{"formula": "Li2Mn2(SO4)3", "sg": "I-4", "case": "element: Li", "xc": "the removal of an element (r²SCAN+U, with a rival that only a learned potential relaxed), in part estimated by learned potentials", "energy above rivals with all the Li removed [meV per atom]": 54, "energy above rivals once emptied of Li [meV per atom]": 54}